According to transition-state theory on r2SCAN+rVV10, one H2O molecule in low-density a-SiO2 (in the ring of 7 Si and 7 O forming one cell's limiting constriction, whose centre lies 2.38 Å from the nearest atom of the undistorted network, shortest contact 1.89 Å for H···O) (remark: not checked against measurements; the glass is a bond-switching model; may hold only below about 10^5 Pa; one of the path's saddles is unconfirmed, so the barrier may be too low; a lower path may be missing; uncertain by an order of magnitude or more; a real film may be far more permeable) has a log10 of the permeability in mol/(m s Pa) (that cell's, dilute gas, 25 °C) of -14.9.